| formula | case | functional | remark | core-level Ga 2p binding-energy shift (relative to its element's mean in the defect-free film) [eV] |
|---|---|---|---|---|
| non-crystalline InGaZnO₄ formed by cooling at 270 kelvin per picosecond | Ga atom (neighbours O at 1.85, 1.86, 1.86 and 1.89 Å; nearest metal In at 2.98 Å; 3.29 Å from the defect) at an O vacancy (charge +2; the missing O was bonded to 3 In and 1 Zn; nearest metals In at 1.8 Å, Zn at 2.2 Å, In at 2.4 Å, In at 2.6 Å and Zn at 3.3 Å) | r2SCAN ΔSCF | not checked against measurements; a learned potential made the glass; includes a lasting rearrangement of the glass; without the cell's charged background, about 0.2 eV higher per unit of positive charge | 0.54 |